DFT-PBEsol run on Y2Cu2TeS3 [Cm] finished: ΔE_f = -1.2 eV atom⁻¹
DD-r²SCANH run on PdTeO3 [P21/m], -1% biaxial strain in the (001) plane finished: calculated band gap E_g = 2.1 eV
LDA+SOC run on Fr2KH3 [I4/mmm] finished: K_0 = 13 GPa
DFT-PBEsol run on MgTl2SiSe4 [I-42m] finished: Debye temperature derived from elastic moduli = 163.4 K
OFR2 run on Ca2PdIn [P4/mmm] finished: ΔE_f = -0.5 eV atom⁻¹
AM05 run on SrBi2ZrO6 [R3], at 4 GPa finished: calculated smallest direct gap = 3.184 eV
TM run on Ba2SrSc [Pmmm] finished: calculated band gap E_g = 0.0 eV
DFT (r2SCAN) run on AgZr2Al [P4/mmm] finished: K_0 = 110 GPa
DFT-PBEsol run on Au2MgZn [P4/mmm], on the lattice of Au2AgZn finished: lowest optical phonon frequency at Γ (imaginary shown as negative) = 59.37 1/cm
DFT (r2SCAN) run on Ba3SrGa4Si4 [P-6m2], -1.5% uniaxial strain along [0001] finished: N(E) within ~0.4 eV of E_F = 0.402 states/eV per atom, E_strain = 1.558 meV atom⁻¹, uniaxial tensile stress (negative in compression) = -1.255 GPa
AM05 run on Na2SnF6 [P-31m] (remark: doubtful: it includes the strain energy of another functional's geometry) finished: ΔE_f = -2.7 eV atom⁻¹
DFT (r2SCAN) run on Ti2Cu2InGa [P-6m2] finished: ΔE_f = -0.2 eV atom⁻¹
GAM run on RuSe2 [P42/mnm] finished: N(E) within ~0.2 eV of E_F = 0.611 states/eV per atom
DFT (r2SCAN) run on Mg2Ge [P4/nmm] finished: crystallographic density D_x = 3.300 g/cm3, average distance from each atom to its closest neighbor = 2.701 Å, unit cell dimension a = 4.197 Å, cell parameter along the c axis = 6.926 Å, average of the 9 shortest interatomic distances from the Ge site = 2.874 Å; vs measured: Mg2Ge (Fm-3m): density 3.086 g/cm³
PET-OMAD-S (machine-learned potential) run on ScCuSe2 [C2/m] finished: K_0 = 60 GPa
DD-RSH-CAM run on In2Al2PAs3 [P3m1] finished: calculated band gap E_g = 1.6 eV
DFT (r2SCAN) run on LaPtP [P-6m2] finished: ΔE_f = -1.6 eV atom⁻¹
optB88-vdW run on LaTaNbIr2 [I-4m2] finished: calculated band gap E_g = 0.0 eV
DFT (r2SCAN) run on Ga5P2Sb3 [I-4m2], on the lattice of Al5P2Sb3 finished: lowest optical phonon frequency at Γ (imaginary shown as negative) = 51.54 1/cm
r²SCAN+D4 run on Mg2Bi2S4BrCl [Cm] finished: calculated band gap E_g = 2.7 eV
DFT (r2SCAN) run on InSnI2Br [Cm] finished: directionally averaged hole effective mass (harmonic mean) = 0.616 m_e, highest phonon frequency at q = 0 for the cell used in the calculation = 162.5 1/cm, ΔE_mix vs. C2/m InSnI3 and C2/m InSnBr3 = 5.192 meV atom⁻¹
PET-MAD-S 1.6 (machine-learned potential) run on B2 NiAl [Pm-3m], -2% uniaxial strain along [110] (remark: without LO-TO splitting) finished: highest optical phonon frequency at Γ = 316 1/cm
DFT-PBEsol run on Hf2IrRh [Fm-3m] finished: N(E) within ~0.2 eV of E_F = 0.846 states/eV per atom, avg. Fermi velocity v_F = 4.955 10⁵ m/s, isotropically averaged Drude plasma energy = 6.376 eV, product of resistivity and electron mean free path, averaged over directions = 7.051 10⁻¹⁶ Ω m²
PET-OMat-S (machine-learned potential) run on Ir4Ni [R-3m], -3% biaxial strain in the (0001) plane, other dimensions held (remark: without LO-TO splitting) finished: highest optical phonon frequency at Γ = 279 1/cm